DFT results

Q: What does DFT-r2SCAN give for La3RuRh (P21/c)?
A: The average Bader volume of La is 26.3 Å^3, the average Bader volume of Ru is 27.8 Å^3 and the average Bader volume of Rh is 30.7 Å^3.

Task: estimate the r2SCAN+rVV10 result for triclinic Hg2SnF6 (P-1, #2).
Answer: average Bader volume of Hg 23.6 Å^3, average Bader volume of Sn 9.3 Å^3 and average Bader volume of F 14.5 Å^3

Q: What does r2SCAN+rVV10 give for CaInSnBi (Pmmm)?
A: The average Bader volume of Ca is 14.8 Å^3, the average Bader volume of In is 28.0 Å^3, the average Bader volume of Sn is 31.8 Å^3 and the average Bader volume of Bi is 35.5 Å^3.

Q: What does DFT-r2SCAN give for monoclinic Rb2Bi2(SeO3)3F2 (Cm, #8)?
A: The average Bader volume of Rb is 24.5 Å^3, the average Bader volume of Bi is 17.6 Å^3, the average Bader volume of Se is 16.4 Å^3, the average Bader volume of O is 15.7 Å^3 and the average Bader volume of F is 14.4 Å^3.